Calculated properties

1. Ag₅Mg (P6̄2m, #189): r²SCAN share of the equilibrium shape on {0001} 17 %
2. Ta₃Te₄ (P6₃/m, #176): r²SCAN share of the equilibrium shape on {0001} 0.0 %